With r2SCAN meta-GGA, we obtain for Al$_2$O$_3$ [R3m] (biaxially strained by +0.75% in the (0001) plane) a unit-cell parameter a of 3.025 angstrom, a lattice parameter c of 17.28 angstrom, a density of 3.709 g/cm³, a mean distance to the closest neighbouring atom of 1.869 angstrom, a shortest Al nearest-neighbour distance of 1.747 angstrom and a longest Al–neighbour distance in the first coordination sphere of 1.994 angstrom. Experiment gives unstrained Al2O3 (R-3c) a density of 3.98 g/cm³ (ceramic, sintered).
With DFT (PBE), we obtain for Hg2Zn2S3Se [P3m1] (-1.2% biaxial strain in the (11-20) plane) a unit-cell parameter a of 4.052 angstrom, a lattice parameter c of 26.72 angstrom, a density of 6.105 g/cm³, a mean distance to the closest neighbouring atom of 2.433 angstrom, a shortest Zn nearest-neighbour distance of 2.325 angstrom and a longest Zn–neighbour distance in the first coordination sphere of 2.490 angstrom.